First-principles data

Compound & Symmetry & Case & Functional & Remark & Result \\
\hline
intermetallic V$_2$RuPt & No. 47 & 4/4 superlattice & DFT-r2SCAN & - & DOS within ~0.4 eV of E$_F$ 1.062 states/eV per atom \\
Sr$_2$MgZnN (strontium magnesium zinc nitride) & No. 123 & - & revTPSS & - & DOS within ~0.4 eV of E$_F$ 0.681 states/eV per atom \\
Fe$_2$Pt$_2$NiAuCu$_2$ & No. 115 & 2/2 superlattice & DFT-PBEsol & - & DOS within ~0.4 eV of E$_F$ 0.671 states/eV per atom; spin polarization near E$_F$ -56.42 %; largest local spin magnetic moment μ$_{spin}$ 3.069 μ_B \\
MgCo2Zn3SnSi & P3m1 & 1 + 1 superlattice & DFT-PBEsol & - & DOS within ~0.4 eV of E$_F$ 0.418 states/eV per atom \\
LiCo$_2$Si (lithium cobalt silicide) & No. 225 & - & DFT-PBEsol & - & DOS within ~0.4 eV of E$_F$ 0.754 states/eV per atom; Voigt–Reuss–Hill shear modulus 127.3 GPa; E$_{Hill}$ 312.6 GPa; elastic tensor component C$_{11}$ 335.6 GPa; elastic tensor component C$_{12}$ 119.2 GPa; elastic tensor component C$_{44}$ 141.9 GPa \\
IrGe (iridium germanide) & No. 62 & - & DFT-PBEsol & - & DOS within ~0.4 eV of E$_F$ 0.528 states/eV per atom \\
intermetallic HfNb$_2$ & No. 63 & - & DFT-HSE06 & - & DOS within ~0.4 eV of E$_F$ 0.999 states/eV per atom \\
W$_4$B$_3$C$_3$ & No. 38 & 1/1 superlattice & v2-sregTM & doubtful: the cells may differ in a second way, such as a distortion that only some of them made, so their differences needn't come from the stated change & DOS within ~0.4 eV of E$_F$ 0.364 states/eV per atom \\